According to r2SCAN, a He interstitial defect (Heᵢ) in Nb₄O₅ (#137) has an E_b of one added He atom of -1.50 eV, a volume change on inserting one He atom of 3.1 Å3 and a change in the cell's net magnetic moment due to a single helium interstitial of 0.00 Bohr magnetons.
At the r2SCAN level, interstitial He in Sc5TiN6 (C2/m) shows an E_b of one added He atom of -3.48 eV, a volume change on inserting one He atom of 5.2 Å3 and a change in the cell's net magnetic moment due to a single helium interstitial of 0.00 Bohr magnetons.